First-principles data

Within DFT-r2SCAN, an O atom (bonded to 1 Ga and 2 Zn; to 1 In, 1 Ga and 2 Zn without the defect; 3.18 Å from the defect) at an O vacancy (charge +2; the missing O was bonded to 2 In and 2 Zn; nearest metals In at 2.4 Å, Zn at 2.4 Å, Zn at 2.5 Å, In at 2.7 Å and Ga at 3.4 Å) in amorphous InGaZnO4 of low density (5.24 g/cm³) (remark: such values missed their lab check; a learned potential made the glass) is found to have a ¹⁷O quadrupole coupling C_Q (eQV_zz/h) of 4.64 MHz and an asymmetry parameter of the nuclear quadrupole interaction of 0.82.